DFT results

DFT-r2SCAN gives Pb3Zn3STe5 (P3m1, #156) a reciprocal of the direction-averaged inverse hole effective mass of 0.381 m_e.
r2SCAN+rVV10 predicts that SiTe2 (Ibam, #72) (remark: doubtful) has a reciprocal of the direction-averaged inverse hole effective mass of 0.891 m_e.
r2SCAN+rVV10 gives SnCdO2 (P4mm, #99) (same cell size and shape as SnGeO2) (remark: doubtful: the gap is so narrow that the bands may be inverted) a reciprocal of the direction-averaged inverse hole effective mass of 1.210 m_e.
DFT-r2SCAN predicts that GaAl2BAs4 (Cm, #8) (+2.4% [100] uniaxial strain) has a reciprocal of the direction-averaged inverse hole effective mass of 0.217 m_e, a total energy per atom referenced to zero strain of 4.893 meV/atom and a uniaxial stress (tension positive) of 3.193 GPa.